Simulation summary

m-HfO2(-111)-supported In_5 cluster (bare support), without surface reaction / PBEsol (remark: the same calculation in r2SCAN+rVV10 missed its lab check; a larger cell may hold a lower, longer shape; the flat form isn't level) / energy of the heaped or upright form less the flat-lying form: 0.36 eV
dissociative electron capture by gaseous TaCl5(OH2) to give TaCl4(OH2)⁻ and atomic chlorine / B2GP-PLYP-D3(BJ)//ωB97X-D3(BJ) (remark: not checked against measurements) / thermochemical threshold Eth(0 K): 2.20 eV
low-density amorphous structure of InGaZnO4 at 4.75 grams per cubic centimetre, Ga atom (bonded to 4 O at 1.80 to 1.93 Å), defect-free quenched configuration #4 / r2SCAN with semicore states (remark: such values missed their lab check; a learned potential made the glass) / C_Q(⁷¹Ga): 19.9 MHz
reaction Ir(Cp)* → Ir* + (Cp)* on Ir(111) / harmonic transition-state theory on r2SCAN+rVV10//rev-vdW-DF2 (remark: the same calculation in rev-vdW-DF2 missed its lab check on barriers; DFT didn't follow the whole path) / 200 °C forward rate constant, log10(k/s⁻¹): -1.2 / 300 °C forward rate constant, log10(k/s⁻¹): 0.9 / 400 °C forward rate constant, log10(k/s⁻¹): 2.3 / log10 of the reverse reaction rate per site in s⁻¹ at unit coverages and 300 °C: 7.5
rocksalt palladium hydride / RPBE//rev-vdW-DF2 (remark: not checked against measurements; counts from a falsely ferromagnetic state of an element; has imaginary modes) / Gibbs formation energy at 200 °C under 1 bar H2, from solid Pd, harmonic phonons: 0.025 eV atom⁻¹ / Gibbs formation energy at 300 °C under 1 bar H2, from solid Pd, harmonic phonons: 0.035 eV atom⁻¹ / Gibbs formation energy at 400 °C under 1 bar H2, from solid Pd, harmonic phonons: 0.045 eV atom⁻¹
Cl on O's site in amorphous In-Ga-Zn oxide (In:Ga:Zn = 3:1:1), at an O site originally bonded to In at 2.10 Å, In at 2.18 Å, In at 2.23 Å, In at 2.40 Å, Fermi level at the conduction band minimum, against ½Cl2 and ½O2 / DD-PBE0 (remark: a learned potential made the glass; not checked against measurements; one site in one model) / formation energy at charge +1: 1.46 eV
silver(II) oxide (AgO) (P42/mmc) / PBEsol + Boltzmann transport with electron-phonon scattering (remark: the same calculation in r2SCAN missed its lab check on Hall coefficients for a constant mean free path) / ordinary RH (B ∥ a, B → 0, 295 K): -2.01 ×10⁻¹⁰ m³/C / ordinary Hall coefficient R0 in the low-field limit (T = 295 K, H ∥ c, negative for electrons): 1.05 ×10⁻¹⁰ m³/C / orientation-averaged normal Hall coefficient at 295 K (low field, negative for n-type conduction): -0.988 ×10⁻¹⁰ m³/C / Hall mobility μH limited by electron-phonon scattering (T = 295 K, from orientationally averaged quantities): 1.3 cm² V⁻¹ s⁻¹
N_O in amorphous Ga-Zn oxide (Ga:Zn = 1:1), O site originally coordinated by two Ga at 1.84 and 1.89 Å and one Zn at 1.91 Å / HSE06 (relaxed in HSE06) (remark: a learned potential made the glass; not checked against measurements, and a related check on crystals missed; one site in one model) / transition level ε(+/0) measured down from the CBM: 1.54 eV / transition level ε(0/-) measured down from the CBM: 1.15 eV / transition level ε(+/-) measured from the VBM: 1.85 eV / transition level ε(+/0) measured from the VBM: 1.65 eV / transition level ε(0/-) measured from the VBM: 2.04 eV
solid Ba(C9H23N3)(C2H12B2N)2 (C9H23N3 has SMILES CN(C)CCN(C)CCN(C)C, C2H12B2N has SMILES [BH3-][N+]([BH3-])(C)C), molecular crystal, space group P21/c, 4 formula units per primitive cell / r2SCAN-D4//rev-vdW-DF2 (remark: the same calculation in rev-vdW-DF2 missed its lab check on differences between like compounds) / ΔE_sub (static, no vibrations): 135.2 kJ/mol / ΔH_sub(298 K) estimated as ΔE_static − 2RT: 130.2 kJ/mol / D4 term of the sublimation energy excluding zero-point and thermal effects: 78.6 kJ/mol
ordered Hf0.5Zr0.5O2 (Pc), N_O center, polar orthorhombic phase, Hf and Zr in alternate (001) planes, charge +2, spin 1/2, on the O site with 2 Hf and 1 Zr at a mean 2.11 Å, about C1 symmetry, nucleus: Zr with 6 O at 2.05 to 2.23 Å and 1 N at 2.22 Å, 2.22 Å from the atom with the most spin / r2SCAN on HSE06 geometries (remark: the isotropic part lacks core polarization; in a test radical the isotropic part was over 25% off the all-electron value) / Zr-91 spin-dipolar hyperfine constant A_dip (A∥ = A_iso + 2A_dip): -0.19 MHz
pre-reactive complex of the abstraction RhCl3 + H → RhCl2 + HCl in the gas phase, spin doublet / ωB97X-D3(BJ) (remark: a ground state's spin is unsure) / S_rel (298 K, 1 bar, separated reactants as zero): -94.8 J/(mol K)
fluorine-doped silicate glass (SiOF) with 7 at% F (Si36F8O68 supercell), one triplet O2 molecule / rev-vdW-DF2 on r2SCAN+rVV10 geometries (remark: not checked against measurements; the glass is a bond-switching model; the search can miss sites where the gas takes an electron or reacts; in some cells the top is approximate, as no saddle converged) / median Ea for permeation (highest transition state on the easiest route through the glass vs. the free gas, n = 5 cells): 0.42 eV / median diffusion barrier over 5 cells (highest point on the lowest-barrier path through the glass, relative to the lowest-energy site): 0.69 eV
Cu at an Hf site in a-Hf41Si11N48, averaged over sites / RPBE on r2SCAN geometries (remark: not checked against measurements; a learned potential made the glass; sites were chosen for an easy hop of the host's atom) / migration barrier into a neighboring Hf vacancy: 0.37 eV
OH-terminated amorphous SiO2 (4.1 OH nm⁻²), reaction Ru(chd)(CO)3 → Ru(chd)(CO)2* + CO (Ru(chd)(CO)3 = tricarbonyl(1,3-cyclohexadiene)ruthenium) at a full inhibitor layer of (dimethylamino)trimethylsilane (bound by SiMe3(NMe2) + H* → SiC3H9* + C2H7N; 2.8 per nm²), less one molecule per cell,, cell footprint 1.45 nm², gas pressure set to 10 Pa / transition-state theory on HSE06-D3(BJ)//r2SCAN+rVV10 (remark: not checked against measurements; a product has no bond to the surface, and might desorb; one patch of a glass that a learned potential made; the slab has a lower form; with estimated vibrations) / log10 of the backward rate constant (s⁻¹) at 250 °C: 11.2 / Ea for desorption of the gaseous product (Arrhenius, 250 °C): 0.19 eV / log10 k_des (k_des in s⁻¹) for the gaseous product at 250 °C: 11.6
surface reaction SiBrCH3_ads → CH3_ads + SiBr_ads on NbSi2(10-12), Si termination / rev-vdW-DF2 (remark: this method missed its lab check) / forward barrier Ea,fwd, referenced to the adsorbed reactant: 1.10 eV
oxygen-vacancy–nitrogen complex near the interface of an amorphous HfO2 film on amorphous InGaZn4O7, 0.2 angstroms inside the HfO2 (amorphous) from interface 1 / TASK (remark: one site in one model; includes a wider rearrangement of the stack; the same calculation in HSE06 missed its lab check) / Fermi level above the amorphous InGaZn4O7 VBM at which charge states +2 and -1 have equal formation energy: 1.08 eV
t-phase Hf0.5Zr0.5O2 (P42/nmc) with 12.5% Sc (cation-site basis) and 3.12% compensating O vacancies (O-site basis), in-plane cell vectors of the polar phase's (111) plane scaled by +2% biaxial strain, own orientation of lowest energy, one special quasi-random Hf14Zr14Sc4O62 cell / r2SCAN+rVV10 (remark: the tetragonal cell is distorted, and is tetragonal only on average) / ρ: 7.629 g cm⁻³ / effective infrared-active mode frequency: 250 cm^-1
rutile SnO2 (P42/mnm), Nb on Sn's site next to Zn on Sn's site, charge -1, atom: O with 1 Nb at 1.87 Å, 1 Sn at 2.05 Å and 1 Zn at 2.32 Å, 1.9 Å from the defect / PBEsol ΔSCF on r2SCAN geometries (remark: such values missed their lab check) / O 1s core-electron binding energy shift (ΔCEBE) relative to the pristine lattice: -0.49 eV
Σ59 (7-13)[11-2] symmetric tilt grain boundary in CsCl-type NiAl / RPBE (remark: not checked against measurements) / separation work: 2.82 J m⁻²
reaction Rh(CH2CHCHCH2)(Cp)* → Rh(CH2CHCCH2)(Cp)* + H* on Rh(211) precovered with 11.2 H per nm², A = 1.78 nm² / harmonic transition-state theory on rev-vdW-DF2 (remark: this method missed its lab check on clean surfaces' barriers; may be too fast, as any rise to the separated fragments isn't counted) / 200 °C forward rate constant, log10(k/s⁻¹): 8.4 / 300 °C forward rate constant, log10(k/s⁻¹): 9.3 / 400 °C forward rate constant, log10(k/s⁻¹): 9.9 / base-10 logarithm of the reaction probability per incident gas molecule at 300 °C, if not blocked by the layer: 0.0
gaseous TiCp(NH2)⁺, cation of: amido(cyclopentadienyl)titanium / ωB97M-V//ωB97X-D3(BJ) / ground-state spin multiplicity (2S + 1): 2
otherwise H-terminated 4H-SiC(000-1) with bilayer steps, reaction SiH2(g) → SiH2* (addition to dangling bonds; one Si atom bonds to the bare site) at a bare Si atom at a step's edge, H on an adjacent Si, 2.62 nm² surface cell / r2SCAN+rVV10 (remark: this method missed its lab check on barriers; no saddle was found) / ΔE‡ (from the start of the path): 0.00 eV
W(100) without adsorbates, one impact of a neutral 25 eV He atom, incident along the normal, on a line that passes 1.29 Å from W at the top and 1.64 Å from W at the top, slab at 0 K / r2SCAN molecular dynamics (remark: one trajectory, not a mean) / total kinetic energy of the atoms remaining at the end of the 128 fs trajectory: 3.14 eV / potential energy change at the end of the simulation (128 fs): 1.81 eV / energy extracted by the damping forces emulating the rest of the solid over the whole 128 fs run: 0.17 eV
bare anatase TiO2(101), surface Ti atom (bonded to 5 O, and to O of the adsorbate; 0.7 Å below the adsorbate-free surface's top heavy atom) beside the adsorbed product of the step MoO2Cl2 → MoO2Cl* + Cl*, coverage 0.86 per nm² / r2SCAN ΔSCF on r2SCAN+rVV10 geometries (remark: its lab check passed, but had no case like this; its calibration, in a metal, may not carry over; the product may have lower forms; less sure for a transition metal in a compound) / Ti 2p3/2 core-electron binding energy (CEBE) from the adsorbate-free substrate's vacuum level on a scale anchored to one measured line: 463.37 eV
bare Ru(0001), reaction HfCl4 → HfCl4* (between the inhibitors) at a full inhibitor layer of pivalic acid (bound by tBuCOOH → C5H9O2* + ½ H2; 3.8 per nm²), less one molecule per cell,, 1.57 nm² cell, gas at 10 Pa / transition-state theory on rev-vdW-DF2//r2SCAN+rVV10 (remark: not checked against measurements; from a constrained structure, not a true saddle; other bonds change too; the inhibitors move aside, over an unknown barrier; the top may be a constrained point on the way into the layer; with estimated vibrations) / log10 of the site-normalised net rate (s⁻¹) at 150 °C, parallel reactions not considered: -4.4 / log10 of the site-normalised net rate (s⁻¹) at 250 °C, parallel reactions not considered: -3.5 / log10 of the site-normalised net rate (s⁻¹) at 350 °C, parallel reactions not considered: -2.9
trisilylamine adsorbed on Si0.5Ge0.5(100), with OH on each dimer's Si and H on its Ge, on alternate sides of the row, adsorbed without dissociation, 0.82/nm² / r2SCAN+rVV10 (remark: one random arrangement of the alloy) / adsorbate charge state from Bader charge analysis (net charge, electron gain negative): 0.00 e / E_vac(after adsorption) − E_vac(before adsorption): 0.13 eV
germanium-I, Pt_Ge center, net magnetization 1 μB (q = +1), 0 μB (q = 0) / r2SCAN + one-dimensional multiphonon theory with HSE06 coupling (remark: the spin is unsure; such values missed their lab check badly, and real capture can be far faster) / hole capture cross section by direct multiphonon emission at room temperature for the defect in charge state 0: 1.9e-14 cm²
polar orthorhombic (Pca21) ZrO2 with Ge on 6.25% of the cation sites, (001) film at +2% biaxial strain, one quasi-random Zr30Ge2O64 cell / r2SCAN+rVV10 (remark: not checked against measurements) / unit-cell dimension a: 5.402 Å / cell parameter b: 5.143 Å / unit-cell edge c: 5.012 Å
gaseous Ta(NtBu)Cl, name: (tert-butylimido)chlorotantalum / PBE0-D3(BJ)//ωB97X-D3(BJ) (remark: not checked against measurements) / vertical ionization energy: 7.02 eV / IE_ad: 6.79 eV / vertical electron affinity: 1.28 eV / EA (adiabatic): 1.57 eV / vertical electron detachment energy of the anion: 1.84 eV
O2 on Si/Ti-terminated Ti5Si3(0001) / r2SCAN+rVV10//rev-vdW-DF2 (remark: the same calculation in rev-vdW-DF2 missed its lab check; run without spin, with rev-vdW-DF2's change with spin added; the program warned about an electronic state; some starts fell apart, so it may be short-lived) / adsorbate binding energy (negative = attractive): -2.26 eV / ΔE_form (ref. H2O(g) and H2(g)): 2.71 eV
gas-phase reaction Si(OMe)3(SMe) → Si(OMe)3 + SMe / a collision-limit estimate on PBE0-D3(BJ) (remark: not checked against measurements) / log10 of an upper bound on the high-pressure rate constant in s⁻¹ at 200 °C: -22.6 / log10 of an upper bound on the high-pressure rate constant in s⁻¹ at 300 °C: -15.4 / log10 of an upper bound on the high-pressure rate constant in s⁻¹ at 400 °C: -10.3
gaseous InCl2(OH2), name: aquadichloroindium / ωB97M-V//ωB97X-D3(BJ) / In-centred 5s character of the orbital holding the additional electron in the structurally relaxed anion: 47 % / Cl-centred 3p character of the orbital holding the additional electron in the structurally relaxed anion: 35 % / In-centred 5p character of the orbital holding the additional electron in the structurally relaxed anion: 14 % / RMS radius of the excess-electron orbital in the relaxed anion: 2.2 Å